1. Cd2SSe in R3m: DFT-PBE (remark: doubtful: the differences between the cells may be largely numerical noise or rounding) m_e* 0.08 mₑ
2. YSc2InN4 (yttrium scandium indium nitride) in Pmm2, #25: DFT-PBEsol m_e* 0.25 mₑ
3. InGa2AlO6 (indium gallium aluminum oxide) in Cm, #8, under an applied pressure of 6 GPa: DFT (LDA) m_e* 0.23 mₑ
4. ordered Mg0.5Zn0.5O in P3m1, #156, biaxially strained by -3% in the (10-10) plane, cell otherwise fixed: DFT-PBEsol m_e* 0.31 mₑ
5. alumotantite (AlTaO4), +1% [010] uniaxial strain: DFT-PBE m_e* 0.88 mₑ
6. As1 Bi1 Ge2 Te5 in P3m1, #156: r²SCAN+rVV10 (remark: doubtful: the gap is so narrow that the bands may be inverted) m_e* 0.09 mₑ
7. Bi1 Li2 O6 Sb1 in R3, #146, under biaxial strain of +0.8% in the (0001) plane: DFT-PBEsol m_e* 0.44 mₑ
8. Hf1 N4 O2 Si2 Zr1 in P1, #1: LDA+U m_e* 1.17 mₑ
9. Y2Si2O7 in P21/m, +1% uniaxial strain along [100]: revPBE m_e* 0.49 mₑ
10. Pb2LuNbO6 in Fm-3m: SCAN m_e* 0.29 mₑ
11. calcite CaCO3, under biaxial strain of +1.6% in the (0001) plane: DFT (r2SCAN) m_e* 1.72 mₑ
12. Sr2TiZrO6 (strontium titanium zirconium oxide) in P4/mmm, #123: DFT-PBE (remark: doubtful) m_e* 0.69 mₑ
13. β-tridymite SiO2: DFT (r2SCAN) m_e* 0.60 mₑ; vs experimental value: SiO2 (amorphous): electron mass = 0.5 m_e (film, tunnelling effective mass, thermally grown thin oxide, Fowler-Nordheim tunnelling)
14. Hf1 S1 Se1, two-dimensional crystal: WC+SOC m_e* 0.32 mₑ
15. Sb2SSeTe in R3m: PBE+D3(BJ) m_e* 0.16 mₑ
16. Cl1 F1 Pb1 in P6_3/mmc, #194, +0.5% [0001] uniaxial strain: SCAN (remark: doubtful) m_e* 0.42 mₑ